Task: estimate the DFT (r2SCAN) result for Ag2 Al1 Sr1 (P6₃/mmc).
Answer: wavelength of the dip in R(λ) 620 nm and dip reflectivity R_dip 58 %

Task: estimate the DFT (r2SCAN) result for Ba2 Cu1 Ga4 Pt3 (P4̄m2).
Answer: wavelength of the dip in R(λ) 420 nm and dip reflectivity R_dip 41 %

Task: estimate the r²SCAN+rVV10 result for Sr2SnSb2 (P4/mbm).
Answer: wavelength of the dip in R(λ) 460 nm and dip reflectivity R_dip 38 %

Task: estimate the DFT (r2SCAN) result for Ir4 Pd1 Ta5 (P4/mmm).
Answer: wavelength of the dip in R(λ) 660 nm and dip reflectivity R_dip 43 %

Q: What does DFT (r2SCAN) give for Ac4 Ag1 O7 (C2/m)?
A: The wavelength of the dip in R(λ) is 740 nm and the dip reflectivity R_dip is 11 %.

Task: estimate the DFT (r2SCAN) result for Nb5Ir4Au (P4/mmm).
Answer: wavelength of the dip in R(λ) 720 nm and dip reflectivity R_dip 49 %

Q: What does DFT (r2SCAN) give for Ag1 Ba1 Ge1 Sr1 (F4̄3m)?
A: The wavelength of the dip in R(λ) is 620 nm and the dip reflectivity R_dip is 41 %.

Task: estimate the DFT (r2SCAN) result for antiperovskite Gd₃AlC.
Answer: wavelength of the dip in R(λ) 420 nm and dip reflectivity R_dip 41 %

Q: What does DFT (r2SCAN) give for ScAg2Sb (P4/mmm)?
A: The wavelength of the dip in R(λ) is 430 nm and the dip reflectivity R_dip is 46 %.

Task: estimate the DFT (r2SCAN) result for C1 Ru1 Sc2 Sn1 (P4/mmm).
Answer: wavelength of the dip in R(λ) 550 nm and dip reflectivity R_dip 43 %

Task: estimate the DFT (r2SCAN) result for HfTi3As4 (P3m1).
Answer: wavelength of the dip in R(λ) 460 nm and dip reflectivity R_dip 42 %

Q: What does DFT (r2SCAN) give for Pd5 Si1 Zn1 (P4/mmm)?
A: The wavelength of the dip in R(λ) is 520 nm and the dip reflectivity R_dip is 55 %.